HSE run on SrCuSn2(001) surface in Cmcm, thickness t = 4.5 Å finished: calculated band-gap energy = 0.00 eV
HSE12s run on 1T-TaSe2 in P-3m1 finished: calculated band-gap energy = 0.00 eV [lab value: TaSe2 (2H, P63/mmc): band gap 0 eV (a metal, no gap)]